Simulation summary

When Ge4SnSiN8 (space group Pm) is calculated with r2SCAN meta-GGA (remark: doubtful: it includes the strain energy of another functional's geometry), the energy of mixing from Ge2SiN4 and Ge2SnN4 in the Pm structure is 29.52 meV/atom.